- MgSiO3 in the amorphous state, reaction Si-O + NH3 → Si-NH2 + H-O of one molecule with one Si-O bond, one typical bond, r = 1.63 Å, θ(Si–O–Si) = 125°, nearest neighbors of attacked Si: 4 O, of leaving O: 2 Si: transition-state theory on r2SCAN+rVV10 (remark: not checked against measurements; a learned potential made the glass; other bonds change too; may be several orders of magnitude too high; the search is unsure in glasses with a metal; includes the molecule's move from another atom, where it may react more easily; rough, as the saddle's unstable mode wasn't resolved; no tunnelling or back reaction) log10 of the rate constant in s⁻¹ (once the molecule is beside the bond, 25 °C) -51.3
- gaseous ZrCl3(O2CH), name: trichloro(formato)zirconium: ωB97X-D3(BJ) zero-point energy 0.756 eV, lowest harmonic wavenumber 33 cm-1, highest harmonic wavenumber 3124 cm-1
- OH-terminated amorphous SiO2 (4.1 OH nm⁻²), reaction [C5H9O2]* + HfCl4 → Cl* + [C5H9O2]HfCl3 at a full inhibitor layer of pivalic acid (bound by tBuCOOH + OH* → C5H9O2* + H2O; 2.8 per nm²), at a gas pressure of 10 Pa, in a 1.45 nm² simulation cell: transition-state theory on ωB97M-V//r2SCAN+rVV10 (remark: not checked against measurements; a higher saddle may lie on the way; one patch of a glass that a learned potential made; the slab has a lower form; with estimated vibrations) log10 of the rate constant of the reaction from the adsorbed state in s⁻¹ (250 °C) -0.2
- the reaction CH3C* → CH2C* + H* on Al-terminated Al3Ta(110): r2SCAN+rVV10//rev-vdW-DF2 (remark: the same calculation in rev-vdW-DF2 missed its lab check) activation barrier from the adsorbed reactant 1.15 eV
- clean c-TaN(100) substrate, distorted, after F2 adsorption, coverage 0.65 per nm², reacted: split into 2 × F (on Ta), 1 F-F bond opened: vdW-DF2 (remark: the thin slab distorts; the surface is metastable, as it has a lower form) shortest bond from adsorbate F to surface Ta 1.93 Å
- amorphous indium-zinc oxide (1:3 In:Zn), O atom (neighbours Zn at 2.02 Å (which has 4 O), Zn at 2.03 Å (4 O), Zn at 2.10 Å (4 O), Zn at 2.14 Å (4 O), Zn at 2.29 Å (5 O); H at 2.13 Å; 2.13 Å from the defect) at interstitial H (charge 0; as H on metal; nearest metals Zn at 1.7 Å, Zn at 2.0 Å, Zn at 2.0 Å, Zn at 2.7 Å and Zn at 3.1 Å): HSE06 on r2SCAN geometries (remark: a learned potential made the glass; the structure isn't a minimum in HSE06; this form is never the stable one in HSE06) net s spin on the atom (in its PAW sphere) 0.007 electrons, net p spin on the atom (in its PAW sphere) 0.166 electrons
- amorphous InGaZnO4 generated with a cooling rate of 270 K/ps, O atom (bonded to 2 In and 2 Zn; 3.94 Å from the defect) at interstitial H (charge -1; as H on metal; nearest metals In at 1.9 Å, In at 1.9 Å, Zn at 2.9 Å, Ga at 3.1 Å and Zn at 3.7 Å): LAK on r2SCAN geometries (remark: such values missed their lab check; a learned potential made the glass; usually not the lowest form at this charge) quadrupole coupling C_Q of ¹⁷O -2.48 MHz
- otherwise clean Si(001)-2×1 with one Ge atom substituted at the nearest equivalent top-layer site that is not bonded to the site, reaction PH2* → PH* + H* (decomposition of an adsorbed fragment; the group's H moves to a surface Si atom that is two bonds from its site, and its P atom bonds to a surface Ge atom that is two bonds from its site) at the two atoms of one dimer (Si-PH2 and Si-H), A = 2.36 nm² per surface cell: HSE06-D3(BJ)//r2SCAN+rVV10 (remark: r2SCAN+rVV10 missed its lab check on barriers; a bare dimer is flat rather than buckled in some state; a spin crossing wasn't calculated) activation barrier 1.03 eV
- transition state of the gas-phase ligand metathesis of TiCl4 with Al(CH3)3 yielding Ti(CH3)Cl3 and Al(CH3)2Cl, step 2 of 2 on the singlet surface: ωB97X-D3(BJ) Ti-Cl distance (bond that the reaction breaks) 2.65 Å, Ti-Cl Mayer bond order (bond that the reaction breaks) 0.43, Al-C distance (bond that the reaction breaks) 2.48 Å, Al-C Mayer bond order (bond that the reaction breaks) 0.22, Ti-C distance (bond that the reaction forms) 2.11 Å, Ti-C Mayer bond order (bond that the reaction forms) 1.02
- gaseous TaCl4(NHtBu)⁺, doublet, cation of: (tert-butylamido)tetrachlorotantalum: ωB97X-D3(BJ) (remark: the ion is at best metastable) highest Hirshfeld spin population on one Cl atom 0.07, Hirshfeld spin population on the tert-butylamido ligand 0.88
- hexafluoroacetylacetone (enol) adsorbed on hydroxylated monoclinic ZrO2(-111), with 4.5 bridging OH per nm², molecularly adsorbed at 0.75 per nm²: r2SCAN+rVV10 (remark: at best metastable, as a reacted form is lower in r2SCAN+rVV10; a bond of the surface opens) shortest bond from adsorbate O to surface Zr 2.15 Å, shortest bond from adsorbate C to surface O 1.47 Å
- gas-phase DI channel e⁻ + AlCl(NCO) → 2e⁻ + Al(NCO)⁺ + Cl: ωB97M-V//ωB97X-D3(BJ) (remark: not checked against measurements) thermochemical threshold energy at 0 K 12.10 eV